Calculated properties

compound & case & method & remark & result \\
\hline
amorphous In-Ga-Zn oxide (In:Ga:Zn = 1:3:2) & O atom (bonded to 1 Ga and 2 Zn at 1.87 to 1.91 Å), defect-free, quenched sample 5 & LAK on r2SCAN geometries & such values missed their lab check; a learned potential made the glass & ¹⁷O quadrupolar coupling constant C_Q 4.48 MHz \\
InGaZnO$_4$ in the amorphous phase & O atom (bonded to 2 In and 1 Ga at 1.87 to 2.22 Å), quenched, defect-free, sample ID 8 & r2SCAN with semicore states & such values missed their lab check; a learned potential made the glass & ¹⁷O quadrupolar coupling constant C_Q 4.83 MHz \\
amorphous oxide of In and Ga in the atomic ratio 3:1 & O atom (bonded to 4 In; 3.35 Å from the defect) at an O vacancy (charge +2; the missing O was bonded to 4 In and 1 Ga; nearest metals Ga at 2.2 Å, In at 2.2 Å, In at 2.4 Å, In at 2.5 Å and In at 2.6 Å) & LAK on r2SCAN geometries & such values missed their lab check; a learned potential made the glass; includes a lasting rearrangement of the glass & ¹⁷O quadrupolar coupling constant C_Q -1.75 MHz \\
amorphous indium gallium zinc oxide with an atomic ratio of In:Ga:Zn = 2:1:1 & O atom (bonded to 1 In, 1 Ga and 1 Zn at 1.81 to 2.04 Å), quenched, defect-free, sample ID 5 & HSE06 on r2SCAN geometries & such values missed their lab check; a learned potential made the glass & ¹⁷O quadrupolar coupling constant C_Q 4.15 MHz \\
amorphous oxide of Ga and Zn in the atomic ratio 1:2 & O atom (bonded to 2 Ga; 3.88 Å from the defect) at interstitial H (charge -1; as a hydroxyl; nearest metals Zn at 2.5 Å, Zn at 2.7 Å, Zn at 2.8 Å, Ga at 2.9 Å and Ga at 3.0 Å) & r²SCAN & such values missed their lab check; a learned potential made the glass; it may ionize in a larger cell; metals trap two of the electrons, and in HSE06 such forms are almost never as stable as charge +1 & ¹⁷O quadrupolar coupling constant C_Q -4.95 MHz; η$_Q$ 0.80 \\
amorphous In-Ga-Zn oxide (In:Ga:Zn = 1:3:6) & O atom (bonded to 2 Ga and 1 Zn; to 3 Ga and 1 Zn without the defect; 2.08 Å from the defect) at an O vacancy (charge 0; the missing O was bonded to 2 Ga and 1 Zn; nearest metals Ga at 1.3 Å, Ga at 1.7 Å, Zn at 2.3 Å, Ga at 3.1 Å and Zn at 3.1 Å) & LAK on r2SCAN geometries & such values missed their lab check; a learned potential made the glass; the sign means little, as η is near 1 & ¹⁷O quadrupolar coupling constant C_Q 2.67 MHz \\
amorphous indium gallium zinc oxide with an atomic ratio of In:Ga:Zn = 1:2:1 & O atom (bonded to 1 In, 1 Ga and 2 Zn; 3.14 Å from the defect) at interstitial H (charge -1; as H on metal; nearest metals Zn at 1.7 Å, Ga at 1.9 Å, Zn at 2.6 Å, Ga at 2.9 Å and In at 3.0 Å) & LAK on r2SCAN geometries & such values missed their lab check; a learned potential made the glass; usually not the lowest form at this charge; includes a lasting rearrangement of the glass & ¹⁷O quadrupolar coupling constant C_Q 2.14 MHz \\
amorphous indium gallium zinc oxide with an atomic ratio of In:Ga:Zn = 3:2:1 & O atom (bonded to 3 In and 1 Ga; 3.09 Å from the defect) at an O vacancy (charge 0; the missing O was bonded to 2 In and 2 Ga; nearest metals In at 1.9 Å, Ga at 2.2 Å, In at 2.3 Å, Ga at 2.4 Å and In at 2.9 Å) & HSE06 on r2SCAN geometries & such values missed their lab check; a learned potential made the glass & ¹⁷O quadrupolar coupling constant C_Q 2.35 MHz \\
amorphous indium gallium zinc oxide with an atomic ratio of In:Ga:Zn = 10:1:1 & O atom (bonded to 4 In at 2.16 to 2.27 Å), quenched, defect-free, sample ID 1 & HSE06 on r2SCAN geometries & such values missed their lab check; a learned potential made the glass; the sign means little, as η is near 1 & ¹⁷O quadrupolar coupling constant C_Q 2.94 MHz \\
amorphous indium gallium zinc oxide with an atomic ratio of In:Ga:Zn = 3:1:2 & O atom (neighbours In at 2.03 Å (which has 5 O), Ga at 2.08 Å (4 O), In at 2.14 Å (6 O), In at 2.19 Å (6 O); H at 2.29 Å; 2.29 Å from the defect) at interstitial H (charge -1; as H on metal; nearest metals Ga at 1.8 Å, In at 1.8 Å, Zn at 2.9 Å, In at 3.0 Å and In at 3.3 Å) & HSE06 on r2SCAN geometries & such values missed their lab check; a learned potential made the glass; usually not the lowest form at this charge & ¹⁷O quadrupolar coupling constant C_Q -2.72 MHz; η$_Q$ 0.45 \\
amorphous In-Zn oxide (In:Zn = 1:3) & O atom (bonded to 3 Zn; to 1 In and 3 Zn without the defect; 1.82 Å from the defect) at interstitial H (charge -1; as a hydroxyl; nearest metals Zn at 2.6 Å, In at 2.7 Å, In at 2.8 Å, Zn at 2.9 Å and Zn at 2.9 Å) & LAK on r2SCAN geometries & such values missed their lab check; a learned potential made the glass; it may ionize in a larger cell; metals trap two of the electrons, and in HSE06 such forms are almost never as stable as charge +1 & ¹⁷O quadrupolar coupling constant C_Q 2.15 MHz \\
Ga$_2$O$_3$ in the amorphous phase & O atom (bonded to 3 Ga at 1.84 to 2.01 Å) (the lower in coupling of 2 such), quenched, defect-free, sample ID 3 & r2SCAN with semicore states & such values missed their lab check; a learned potential made the glass & ¹⁷O quadrupolar coupling constant C_Q 5.08 MHz \\